At the DFT (r2SCAN) level, K3SbS3 in P2_13, cubic shows a density of 2.60 g/cm³, an energy above competing phases of -108 meV/atom and a cohesive energy of 3.16 eV/atom.
According to DFT (r2SCAN), CuTa2Te4 in Pm has a density of 8.99 g/cm³, an energy above competing phases of 49 meV/atom, a cohesive energy of 4.46 eV/atom and a states at Fermi level of 0.42 per eV per atom.
According to DFT (r2SCAN), IrCu3 in Pm-3m, cubic has a density of 13.00 g/cm³, an energy above competing phases of 108 meV/atom, a cohesive energy of 4.59 eV/atom and a states at Fermi level of 0.65 per eV per atom.
At the DFT (r2SCAN) level, Tb2AlTe in Cmcm, orthorhombic shows a density of 7.16 g/cm³, an energy above competing phases of -16 meV/atom and a states at Fermi level of 0.60 per eV per atom.
At the DFT (r2SCAN) level, NiPt(CN)6 in Fm-3m, cubic shows a density of 2.42 g/cm³, an energy above competing phases of 349 meV/atom and a cohesive energy of 5.73 eV/atom.
According to r²SCAN+U, Lu24Cu7NbO48 in P1, triclinic has a density of 9.30 g/cm³ and an energy above competing phases of 51 meV/atom.
At the r²SCAN+rVV10 level, TaVO4 in I4_1md, tetragonal shows a density of 7.47 g/cm³, an energy above competing phases of -35 meV/atom and a cohesive energy of 7.10 eV/atom.
At the DFT (r2SCAN) level, La4NiIr3 in Pmm2, orthorhombic shows a density of 10.38 g/cm³, an energy above competing phases of 28 meV/atom, a cohesive energy of 5.88 eV/atom and a states at Fermi level of 0.44 per eV per atom.
According to DFT (r2SCAN), Ti2TaWB4 in Pmm2, orthorhombic has a density of 9.92 g/cm³, an energy above competing phases of 9 meV/atom, a cohesive energy of 7.13 eV/atom and a states at Fermi level of 0.24 per eV per atom.
At the DFT (r2SCAN) level, Ti2CrPd in Fm-3m shows a density of 7.28 g/cm³, an energy above competing phases of 158 meV/atom, a cohesive energy of 4.42 eV/atom and a states at Fermi level of 0.43 per eV per atom.
At the r²SCAN+rVV10 level, LuAl3C3 in P63/mmc shows a density of 5.75 g/cm³, an energy above competing phases of -87 meV/atom and a cohesive energy of 6.05 eV/atom.
At the r²SCAN+rVV10 level, Mg2HgZnSe4 in I-42m, tetragonal shows a density of 5.09 g/cm³, an energy above competing phases of 26 meV/atom and a cohesive energy of 3.08 eV/atom.
According to DFT (r2SCAN), Sc2SnTe4 in R-3m has a density of 5.37 g/cm³, an energy above competing phases of 70 meV/atom and a cohesive energy of 3.95 eV/atom.
According to DFT (r2SCAN), MgCdZn2Te4 in I-4, tetragonal has a density of 5.14 g/cm³, an energy above competing phases of 10 meV/atom and a cohesive energy of 2.53 eV/atom.
According to r²SCAN+rVV10, MnPSe3 in C2/m, monoclinic has a density of 4.54 g/cm³, an energy above competing phases of -60 meV/atom and a cohesive energy of 3.53 eV/atom.
According to r²SCAN+rVV10, CrTa2O6 in P4_2/mnm, tetragonal has a density of 8.50 g/cm³, an energy above competing phases of 12 meV/atom and a cohesive energy of 7.06 eV/atom.